[r²SCAN] underdense amorphous InGaZnO4 of density 4.75 g/cm³, In atom (with a share of the trapped electrons; neighbours O at 2.21, 2.24 and 2.26 Å; nearest metal Zn at 2.76 Å; 3.15 Å from the defect) at interstitial H (charge -1; as a hydroxyl; nearest metals In at 2.6 Å, Zn at 2.7 Å, In at 2.7 Å, Ga at 3.0 Å and Ga at 3.1 Å) (remark: not checked against measurements; a learned potential made the glass; metals trap two of the electrons, and in HSE06 such forms are almost never as stable as charge +1; without the cell's charged background, about 0.2 eV higher per unit of positive charge; with the core hole its sign may differ): initial-state contribution to the In 1s binding energy shift from the average over In atoms in the defect-free film = 0.40 eV, ΔEB(In 1s, initial state) with respect to the same site in the defect-free cell = 0.36 eV